DFT results

beta-Si₃N₄, Zn at the Si position, charge 0, spin 1, about Cs symmetry, nucleus: Zn with 4 N at 1.89 to 1.99 Å, part of the defect, 1.95 Å from the atom with the most spin; r2SCAN on HSE06 geometries (remark: the sign means little, as η is near 1); zinc-67 nuclear quadrupole coupling constant (NQCC) 15.7 MHz
H interstitial in amorphous In-Ga-O (In:Ga = 1:5), averaged across samples; HISS + transition-state theory with r2SCAN prefactors (remark: a learned potential made the glass; the activation energy is too high, to judge by measurements); log10(D [cm²/s]) (q = +1, T = 100 °C) -20.7; log10(D [cm²/s]) (q = +1, T = 200 °C) -16.5; log10(D [cm²/s]) (q = +1, T = 300 °C) -13.8; log10(D [cm²/s]) (q = +1, T = 400 °C) -11.9